First-principles data

When Co substituting for Ti at the coincidence interface of C54 TiSi2(001) with Ta-terminated WC-type TaN(0001) (most stable site, one solute atom per 1.38 nm², matched at 7:19 surface cells, rotated by 4.2°, TaN strained by -1.2% and -1.8%, with a the shortest axis and c the longest) is calculated with r²SCAN (remark: an idealized interface, with no sites tried inside the TaN; the host has moments that may be an artifact), the shortest Co-Si distance from the solute is 2.20 Å, the shortest Co-Ti distance from the solute is 2.76 Å, the shortest Co-Ta distance from the solute is 2.78 Å, the Bader charge of the Co solute is -1.03 e, the Hirshfeld magnetic moment of the Co solute is 0.00 μB and the Voronoi volume of the Co solute is 11.4 Å³.